First-principles data

PBEsol run on Mg at the Σ7 (111) twist grain boundary in fcc Cu, 0.86 solute atoms per nm² (remark: the same calculation in r2SCAN missed its lab check) finished: lowest segregation energy E_seg,min with respect to the most stable solute site in bulk Cu (negative if bound) = -0.22 eV
PBEsol run on Mg diffusion along the coincidence interface of Cu(111) with β-Si3N4(0001), matched at 9:1 surface cells, rotated by 0°, Si3N4 strained by -0.3% and -0.3% (remark: the same calculation in r2SCAN missed its lab check; an idealized interface; may depend on the cell's width) finished: segregation energy, E_seg, with respect to the most stable bulk site in Cu (negative for attraction) = -0.70 eV